[PBEsol] Ba2FeNbO6 in P4/mmm, +3.6% uniaxial strain along [001], other dimensions held (remark: not the ground state): calculated band gap = 0.0 eV
[GLLB-SC] Pb2P2O7 in P21/c: calculated band gap = 6.4 eV
[PBE] AlAs4Ga4P in R3m: calculated band gap = 0.5 eV
[PBE+D3(BJ)] Ge2HfO8Ti in Pmm2: calculated band gap = 2.1 eV
[HSE06@PBE] Al2SSe in P6_3mc: calculated band gap = 1.9 eV
[GLLB-SC] Bi3SbSe2Te4, nanosheet, +1.5% in-plane biaxial strain: calculated band gap = 1.5 eV
[PBE0] N2ScY in P4/mmm, +1.6% uniaxial deformation along [110], cell otherwise fixed: calculated band gap = 1.7 eV
[HSE06] Hf2Sn2S7Se in Cm, +3% uniaxial strain along [001], other dimensions held: calculated band gap = 0.8 eV